amorphous phase of In-Ga-Zn-O with 5:1:3 cation stoichiometry, In atom (bonded to 6 O at 2.10 to 2.48 Å), melt-quench model no. 4, without defects by r²SCAN (remark: such values missed their lab check, which had only other elements; a learned potential made the glass) -> ¹¹⁵In quadrupolar coupling constant C_Q 151 MHz, EFG asymmetry parameter η 0.81
amorphous In-Ga oxide (In:Ga = 1:1), In atom (bonded to 7 O; 3.38 Å from the defect) at interstitial H (charge +1; as a hydroxyl; nearest metals In at 2.6 Å, In at 2.7 Å, In at 2.7 Å, In at 3.0 Å and Ga at 3.0 Å) by r²SCAN (remark: such values missed their lab check, which had only other elements; a learned potential made the glass; includes a lasting rearrangement of the glass) -> ¹¹⁵In quadrupolar coupling constant C_Q 168 MHz, EFG asymmetry parameter η 0.67
amorphous InGaZnO4 quenched at 3 K/ps, In atom (bonded to 6 O at 2.10 to 2.31 Å), melt-quench model no. 8, without defects by r²SCAN (remark: such values missed their lab check, which had only other elements; a learned potential made the glass) -> ¹¹⁵In quadrupolar coupling constant C_Q -267 MHz, EFG asymmetry parameter η 0.88
non-crystalline In-Zn oxide of metal composition In:Zn = 1:3, In atom (with a share of the trapped electrons; neighbours O at 2.11, 2.24, 2.26 and 2.44 Å; nearest metal Zn at 2.74 Å; 1.89 Å from the defect) at an O vacancy (charge 0; the missing O was bonded to 1 In and 3 Zn; nearest metals Zn at 1.7 Å, In at 1.9 Å, Zn at 2.1 Å, Zn at 2.4 Å and Zn at 3.2 Å) by r²SCAN (remark: such values missed their lab check, which had only other elements; a learned potential made the glass; it may ionize in a larger cell) -> ¹¹⁵In quadrupolar coupling constant C_Q -225 MHz, EFG asymmetry parameter η 0.21